crystal, space group, system, method, result
C₁₂H₁₃N₃O₄, Cc, -, r2SCAN+rVV10, average partial charge on carbon by Bader partitioning 0.19 e; average partial charge on hydrogen by Bader partitioning 0.19 e; average partial charge on oxygen by Bader partitioning -0.74 e; average partial charge on nitrogen by Bader partitioning -0.61 e
MgGe(BO3)2, R-3, -, r2SCAN, hydrostatic pressure coefficient of the energy gap 28.0 meV/GPa; calculated hydrostatic deformation potential of the gap (dE_g/dlnV) -4.49 eV; calculated V(∂Eg^dir/∂V) -9.04 eV; bulk modulus −V(∂P/∂V) 161 GPa
CsPuSiS4, P-1, -, r2SCAN+rVV10, μ0M 0.31 T
Rb₂Nd₂ZrSe₆, C2/m, -, r2SCAN+rVV10, average electron effective mass 0.72 m_e
ZrNiAl, Pnma, -, r2SCAN, worst-axis resistivity scaling figure of merit ρ0 × λ 24.2 ×10⁻¹⁶ Ω m²
ScAu₂Ge, Cmcm, -, r2SCAN, N(EF) including spin-orbit coupling 0.36 per eV per atom
CuSn₄, P4/mmm, Mössbauer hyperfine parameters of 119Sn, r2SCAN, δ(Sn) relative to CaSnO₃ or SnO₂ 2.42 mm/s; Mössbauer quadrupole splitting of tin 0.27 mm/s; principal component of the electric field gradient at the tin site 2.80 ×10²¹ V/m²; electric field gradient asymmetry η at the tin nucleus 0.97
MnCuSb₂, Amm2, -, r2SCAN, worst-axis resistivity scaling figure of merit ρ0 × λ 10.3 ×10⁻¹⁶ Ω m²; degree of transport spin polarisation 26 %